DFT results

Calculations on a thin (110)-oriented layer of MoIr (about 10 Å thick ({100} on the underlying cubic axes)) with HSEsol yield a density of states N(E) averaged over approximately EF ± 0.2 eV of 0.652 states/eV per atom. With HSE06, we obtain for the (11-20) surface plane of Y4SeS2 (space group R-3m, rhombohedral) (9.6 Å film) a density of states N(E) averaged over approximately EF ± 0.2 eV of 0.567 states/eV per atom. Calculations on ZrNbAlC (space group P-3m1) with PBEsol yield a density of states N(E) averaged over approximately EF ± 0.2 eV of 0.333 states/eV per atom, a G_VRH of 109.5 GPa, a VRH-averaged elastic modulus E of 265.8 GPa, a C11 of 301.9 GPa, a C12 of 77.07 GPa and a C13 of 92.64 GPa. Calculations on the (10-10) surface plane of Hf2Co3Ge (space group P6_3/mmc, hexagonal) (8.6 Å film) with r²SCAN yield a density of states N(E) averaged over approximately EF ± 0.2 eV of 0.940 states/eV per atom. With MGGAC, we obtain for the (101) surface plane of Sc5Pt4Sn (space group P4/mmm, tetragonal) (12.8 Å film) (remark: doubtful) a density of states N(E) averaged over approximately EF ± 0.2 eV of 0.596 states/eV per atom. Calculations on LaNiCuGa (space group R3m, rhombohedral) with PBEsol yield a density of states N(E) averaged over approximately EF ± 0.2 eV of 0.713 states/eV per atom, a Fermi-surface average of vF of 3.885 10⁵ m/s, a G_VRH of 33.91 GPa, a VRH-averaged elastic modulus E of 90.16 GPa, a C11 of 162.8 GPa and a C12 of 71.45 GPa. With PBEsol, we obtain for the (110) surface of TaCo (space group Cmcm) (12.7 Å film) a density of states N(E) averaged over approximately EF ± 0.2 eV of 1.076 states/eV per atom. Calculations on the (010) surface plane of CoAl2Si2 (space group C2/m, monoclinic) (5.5 Å film) with r²SCAN yield a density of states N(E) averaged over approximately EF ± 0.2 eV of 0.378 states/eV per atom. Calculations on the (10-10) surface plane of Pd2Sn (space group P-62m, hexagonal) (6.4 Å film) with r²SCAN yield a density of states N(E) averaged over approximately EF ± 0.2 eV of 0.267 states/eV per atom. With r²SCAN, we obtain for Ti2Ta2C3 (space group C2/m, monoclinic) a density of states N(E) averaged over approximately EF ± 0.2 eV of 0.309 states/eV per atom. With r²SCAN+SOC, we obtain for the (0001) surface of HfGe2 (space group P6222) (16.3 Å film) (remark: doubtful) a density of states N(E) averaged over approximately EF ± 0.2 eV of 0.437 states/eV per atom. With HSE06, we obtain for Sc2ZnGa (space group Fm-3m, cubic) a density of states N(E) averaged over approximately EF ± 0.2 eV of 0.454 states/eV per atom and a Fermi-surface average of vF of 4.597 10⁵ m/s. With N12, we obtain for the (10-10) surface plane of BaSr2Au6 (space group P6/mmm, hexagonal) (14.2 Å film) (remark: doubtful) a density of states N(E) averaged over approximately EF ± 0.2 eV of 0.270 states/eV per atom. With r²SCAN, we obtain for the (110) surface plane of TaNb2W3 (space group P4/mmm, tetragonal) (9.1 Å film) a density of states N(E) averaged over approximately EF ± 0.2 eV of 0.763 states/eV per atom. With PBEsol, we obtain for the (101) surface plane of Ir3Ge (space group I4/mcm, tetragonal) (8.8 Å film) a density of states N(E) averaged over approximately EF ± 0.2 eV of 0.833 states/eV per atom. Calculations on the (11-20) surface plane of MgScAu2Si2 (space group P-6m2, hexagonal) (6.3 Å film) with HSE06 yield a density of states N(E) averaged over approximately EF ± 0.2 eV of 0.200 states/eV per atom. With HSE12s+SOC, we obtain for the (010) surface plane of NbW2Mo3 (space group Cmmm, orthorhombic) (9.5 Å film) a density of states N(E) averaged over approximately EF ± 0.2 eV of 0.887 states/eV per atom. With r²SCAN, we obtain for a thin (110)-oriented layer of Sc2PtPd (about 9 Å thick) (remark: doubtful) a density of states N(E) averaged over approximately EF ± 0.2 eV of 0.562 states/eV per atom. With HSE06, we obtain for the (110) surface plane of CrRh (space group P4/mmm, tetragonal) (7.4 Å film) a density of states N(E) averaged over approximately EF ± 0.2 eV of 0.552 states/eV per atom, a spin polarization near EF of 59.86 % and a largest local magnetic moment (spin contribution) of 3.890 Bohr magnetons. Calculations on the (11-20) surface plane of YNiAl4Ge2 (space group R-3m, rhombohedral) (4.1 Å film) with r²SCAN yield a density of states N(E) averaged over approximately EF ± 0.2 eV of 0.301 states/eV per atom. With PBEsol, we obtain for IrPt4Pd3 (space group I4/mmm) a density of states N(E) averaged over approximately EF ± 0.2 eV of 1.538 states/eV per atom, a G_VRH of 87.50 GPa, a VRH-averaged elastic modulus E of 236.6 GPa, a C11 of 354.2 GPa, a C12 of 226.5 GPa and a C13 of 224.6 GPa. With LDA+U, we obtain for MgNd2Ni2 (space group P4/mbm) a density of states N(E) averaged over approximately EF ± 0.2 eV of 0.715 states/eV per atom, a spin polarization near EF of 7.08 % and a largest local magnetic moment (spin contribution) of 2.910 Bohr magnetons. With r²SCAN+SOC, we obtain for Zr4SiC2P (space group P-6m2, hexagonal) a density of states N(E) averaged over approximately EF ± 0.2 eV of 0.315 states/eV per atom. With r²SCAN, we obtain for the (010) surface plane of Ca3Ga2Ge2 (space group Immm, orthorhombic) (8.9 Å film) a density of states N(E) averaged over approximately EF ± 0.2 eV of 0.457 states/eV per atom.